Computed values

Within r2SCAN, tin nitride (R$\bar{3}$m, rhombohedral) is found to have an electron effective mass of 0.07 m0.

Within vdW-DF3-opt1, Sr$_{2}$InO$_{3}$F (P4/nmm, tetragonal) is found to have an electron effective mass of 0.35 m0.

ordered PbS$_{0.2}$Se$_{0.8}$ (I4/mmm, tetragonal) was studied in WC (remark: doubtful: the gap is so narrow that the bands may be inverted), where its electron effective mass equals 0.12 m0.

Within PBEsol, Na3Ca3P2Sb (P-62m) is found to have an electron effective mass of 0.22 m0.

Within WC, Ba$_{2}$PbSrO$_{4}$ (P4/mmm, tetragonal) is found to have an electron effective mass of 0.37 m0.

Within r2SCAN, ordered MgS$_{0.25}$Te$_{0.75}$ (P3m1, trigonal) is found to have an electron effective mass of 0.27 m0.

Within LDA, Sc$_{4}$GeO$_{8}$ (C2/m, monoclinic) is found to have an electron effective mass of 0.83 m0.

Rb$_{2}$Ra$_{2}$O$_{3}$ (C2/m, monoclinic) was studied in vdW-DF2, where its electron effective mass equals 0.30 m0.

Na2In3Br2Cl3 (Cm) was studied in BLYP (remark: doubtful), where its electron effective mass equals 0.53 m0.

Within PBEsol, Ca$_{2}$BiSbO$_{6}$ (R3, rhombohedral) is found to have an electron effective mass of 0.70 m0.

Within vdW-DF-cx, AlInSi$_{2}$O$_{7}$ (C2, monoclinic) is found to have an electron effective mass of 0.42 m0.

Mg$_{2}$ZrS$_{3}$O (Cm, monoclinic) was studied in PBEsol (remark: doubtful), where its electron effective mass equals 1.57 m0.

LiTlGeF$_{6}$ (P312, trigonal) was studied in PBEsol, where its electron effective mass equals 0.63 m0.

Ag$_{2}$WSe$_{4}$ (I$\bar{4}$2m, tetragonal) was studied in rVV10 (remark: doubtful), where its electron effective mass equals 0.62 m0.

Within PBEsol, ordered Cs$_{0.5}$Rb$_{0.5}$Li$_{2}$Bi (Pmm2, orthorhombic) is found to have an electron effective mass of 0.11 m0.

Within optB88-vdW, CaSbS$_{2}$Br (C2/m, monoclinic) is found to have an electron effective mass of 0.39 m0.

AlGaAsSb (Cc) was studied in PBEsol, where its electron effective mass equals 0.06 m0.

Within MS-B86bl, AlGeO$_{3}$ (P$\bar{3}$1m, trigonal) is found to have an electron effective mass of 0.40 m0.

Co$_{2}$SbAsO$_{2}$ (P2$_{1}$, monoclinic) was studied in PBEsol+U, where its electron effective mass equals 1.02 m0.

Within r2SCAN, HgZn$_{2}$S$_{3}$ (R3m, rhombohedral) is found to have an electron effective mass of 0.14 m0.

Within TPSS, K$_{3}$In$_{2}$Cl$_{5}$ (I4/mmm, tetragonal) is found to have an electron effective mass of 0.40 m0.

Within PBEsol, Na2LiNbS4 (P-42m) is found to have an electron effective mass of 1.83 m0.

ordered Mg$_{0.75}$Hg$_{0.25}$Se (Cmmm, orthorhombic) was studied in mBJ, where its electron effective mass equals 0.30 m0.

Li$_{2}$BeSi (F$\bar{4}$3m, cubic) was studied in SCAN, where its electron effective mass equals 0.40 m0.